Calculated properties

wurtzite AlN in P63mc, vacancy of N, charge +2, spin 1/2, about C3v symmetry, nucleus: Al with 3 N at 1.83 to 1.84 Å, with the most spin, mean of 3 alike by r²SCAN on HSE06 geometries -> e²qQ/h of ²⁷Al 23.0 MHz, net spin within the atom's Voronoi cell 0.196 electrons
theta-aluminium oxide, vacancy on the Al sublattice, charge -1, spin 1, on the Al site with 4 O at a mean 1.77 Å, about C2h symmetry, nucleus: Al with 4 O at 1.73 to 1.80 Å, 3.2 Å from the atom with the most spin, mean of 2 alike by r²SCAN on HSE06 geometries (remark: the sign means little, as η is near 1) -> e²qQ/h of ²⁷Al -5.07 MHz